Computed values

crystal; space group; system; functional; remark; result
monoclinic hafnia; No. 14; complex formed by O-site S and O-site C; r2SCAN; "the host may rearrange around C_O–S_O(+8); C_O–S_O(+8) may not be converged; C_O–S_O(+6) may not be converged; a level of C_O–S_O may be missing"; (6+/8+) thermodynamic transition level above the valence band edge -0.09 eV
In₃AsSe₆; No. 2; In-site Sn, on the 2i (0.04, 0.17, 0.12) site; DD-RSH-CAM; -; "(0/1+) thermodynamic transition level above the valence band edge 1.19 eV; (0/1+) thermodynamic transition level below the conduction band edge 0.40 eV; (1-/0) thermodynamic transition level above the valence band edge 1.22 eV; (1-/0) thermodynamic transition level below the conduction band edge 0.37 eV"